First-principles data

zinc-blende gallium(III) phosphide [No. 216] by SCAN (remark: doubtful: it includes the strain energy of another functional's geometry) => formation energy -0.5 eV/atom; vs experimental value: formation enthalpy -100.4 kJ/mol (zincblende, 298.15 K)
TiFe₃N [No. 221] by MACE-MPA-0 (machine-learned potential) => formation energy -0.3 eV/atom
CsLuAg₈Sb₄ [No. 12] by r2SCAN meta-GGA => formation energy -0.1 eV/atom
Pr₃MnZn₁₀ [No. 47] by DFT (PBE) => formation energy -0.2 eV/atom
HfGe₂SiO₈ [No. 156] by r2SCAN meta-GGA (remark: doubtful: it includes the strain energy of another functional's geometry) => formation energy -2.5 eV/atom
V₄Ni₃AgO₁₂ [No. 12] by PBE+U => formation energy -1.8 eV/atom
HfWSn₂O₈ [No. 47] by DFT (PBE) => formation energy -2.1 eV/atom
CuCo₂Ge₂ [No. 51] by DFT (PBE) => formation energy -0.2 eV/atom
NbMnPb [No. 189] by DFT (PBE) (remark: doubtful: it includes the strain energy of another functional's geometry) => formation energy 0.5 eV/atom
TiAgAl₂ [No. 123] by DFT (PBE) => formation energy -0.3 eV/atom
TlBiGe₂N₄ [No. 82] by DFT (PBEsol) (remark: doubtful) => formation energy 0.3 eV/atom
Ta₂SiS [No. 38] by PET-OMat-S (machine-learned potential) => formation energy -0.2 eV/atom
NbSnS₂Se₂ [No. 156] by MACE-MPA-0 (machine-learned potential) (remark: doubtful: it includes the strain energy of another functional's geometry) => formation energy -0.6 eV/atom
Mg₂ZrTiO₆ [No. 38] by rSCAN (remark: doubtful: it includes the strain energy of another functional's geometry) => formation energy -3.1 eV/atom
Nb₃Ta₃PtAl [No. 146] by SevenNet-l3i5 (machine-learned potential) => formation energy -0.3 eV/atom
Na2AlBC2 [P-6m2] by rev-vdW-DF2 (remark: doubtful: it includes the strain energy of another functional's geometry) => formation energy 0.3 eV/atom